{"compound": "a-InGaZnO4 model prepared by cooling at 3 K/ps", "system": "O atom (bonded to 3 Ga; 3.56 Å from the defect) at an O vacancy holding one H (charge -1; as H on metal; the missing O was bonded to 1 In, 1 Ga and 2 Zn; nearest metals Ga at 1.2 Å, Ga at 1.7 Å, Ga at 2.8 Å, Zn at 3.0 Å and In at 3.3 Å)", "method": "r2SCAN", "remark": "not checked against measurements; a learned potential made the glass; it may ionize in a larger cell; metals trap two of the electrons, and in HSE06 such forms are almost never as stable as charge +1; without the cell's charged background, about 0.2 eV higher per unit of positive charge; with the core hole its sign may differ", "initial-state O 1s binding-energy shift (relative to its element's mean in the defect-free film) [eV]": 0.00, "initial-state O 1s binding-energy shift (relative to the same atom without the defect) [eV]": -0.21}